Task: estimate the PBEsol result for LiMn3Pt4Sn4 in #215.
Answer: energy relative to the composition-weighted average of LiPtSn and MnPtSn in their F-43m forms 5.609 meV atom⁻¹, νH 0.395, polycrystalline longitudinal sound velocity 3.764 km/s, transverse elastic wave velocity in the polycrystal 1.567 km/s and θD from elastic constants 196.9 K